Computed values

Li2MnSiO4 in Pmn21 was studied in DFT-HSE06, where its calculated band-gap energy equals 4.9 eV.